Computed values

1. Al(C2H5)Br adsorbed on the Al/Sc termination of Al3Sc(111): rev-vdW-DF2 (remark: this method missed its lab check) ΔEf [Al(s), HBr(g), CH4(g), H2(g) reference] -1.03 eV
2. abstraction Ga(C2H5)3(g) + H(g) → Ga(CH3CH)(C2H5)2(g) + H2(g): PW6B95-D3(BJ)//ωB97X-D3(BJ) enthalpy of reaction at 298 K -44.2 kJ mol⁻¹
3. In-Ga-Zn oxide (amorphous, 2:3:1 metal atomic ratio), O atom (bonded to 2 In and 1 Ga; 3.15 Å from the defect) at an O vacancy (charge 0; the missing O was bonded to 1 In and 2 Ga; nearest metals In at 1.4 Å, Ga at 2.0 Å, Ga at 2.5 Å, Zn at 3.5 Å and Ga at 3.5 Å): HSE06 on r2SCAN geometries (remark: such values missed their lab check; a learned potential made the glass) ¹⁷O NMR quadrupolar coupling parameter C_Q 5.73 MHz
4. SiO2 glass, reaction Si-O + H2O → Si-OH + H-O of one molecule with one Si-O bond, attack at the Si of one SiO4 unit, 1.63 Å bond taken as typical, leaving O shared by 2 Si with a bridging angle of 126°: PBE0-D3(BJ) on r2SCAN+rVV10 geometries (remark: a learned potential made the glass) calculated gamma-point energy gap of the simulation cell before exposure to the molecule 8.25 eV, calculated zone-centre energy gap of the cell before the neighbouring molecule reacts 7.63 eV, calculated Eg (Γ point, TS) 7.65 eV, calculated zone-centre energy gap of the cell at the product geometry 8.13 eV
5. RhBi3 (#62), structure optimized with r2SCAN, axes chosen so that c > a > b: r2SCAN+SOC (remark: without dispersion, so weakly bound layers or chains may lie too far apart) ballistic conductance per unit area across the (111) plane 0.362 ×10¹⁵ S/m²
6. amorphous In-Ga-Zn oxide (In:Ga:Zn = 1:1:4), In atom (neighbours O at 2.05, 2.06, 2.19, 2.24 and 2.30 Å; nearest metal Zn at 3.06 Å; 4.37 Å from the defect) at an O vacancy (charge +1; the missing O was bonded to 1 Ga and 2 Zn; nearest metals Ga at 1.8 Å, Zn at 2.0 Å, Zn at 2.3 Å, Zn at 3.1 Å and Zn at 3.1 Å): HSE06 on r2SCAN geometries (remark: a learned potential made the glass; this form is never the stable one in HSE06) s-orbital spin population in the atom's PAW sphere 0.002 electrons, α minus β p-electron population in the atom's PAW sphere 0.002 electrons, d-orbital spin population in the atom's PAW sphere 0.000 electrons
7. Ti2N (dititanium nitride) (#136), neutral titanium vacancy (V_Ti): PBEsol on r2SCAN geometries (remark: not checked against measurements) formation energy referenced to bulk Ti 4.10 eV
8. a 6-atom Bi cluster on monolayer WSe2, unreacted with the surface: rev-vdW-DF2 (remark: the same calculation in r2SCAN+rVV10 missed its lab check) energy of the heaped or upright form less the flat-lying form -1.91 eV
9. surface reaction H2O(ads) + F(ads) → HF(ads) + OH(ads) on Mo(321): harmonic transition-state theory on r2SCAN+rVV10//rev-vdW-DF2 (remark: the same calculation in rev-vdW-DF2 missed its lab check on barriers) log10 of the forward rate constant in s⁻¹ at 200 °C, per site at unit coverages 5.9, log10 of the forward rate constant in s⁻¹ at 300 °C, per site at unit coverages 7.0, log10 of the forward rate constant in s⁻¹ at 400 °C, per site at unit coverages 7.7, log10 kb (s⁻¹ per site, unit coverages) at 300 °C 10.4
10. gaseous WH2, name: tungsten dihydride: r2SCAN-D4//ωB97X-D3(BJ) (remark: not checked against measurements) ionisation energy (vertical) 8.47 eV, adiabatic ionisation potential (AIP) for forming the rearranged cation 8.42 eV, vertical EA 0.61 eV, AEA 0.72 eV, vertical photodetachment energy of the anion 2.00 eV
11. amorphous In-Ga-Zn oxide (In:Ga:Zn = 1:3:2), O atom (bonded to 2 In and 1 Ga at 1.84 to 2.19 Å), defect-free, quenched sample 4: r²SCAN (remark: such values missed their lab check; a learned potential made the glass) ¹⁷O NMR quadrupolar coupling parameter C_Q 5.01 MHz, η (EFG) 0.43
12. cerium-doped ZrO2 in the polar Pca2_1 phase, Ce on 3.12% of cation sites, 0 GPa, Zr31CeO64 quasirandom supercell, single configuration: r2SCAN+rVV10 average transverse effective charge Z*T of Ce 5.54 e, average transverse effective charge Z*T of Zr 5.39 e, average transverse effective charge Z*T of O -2.70 e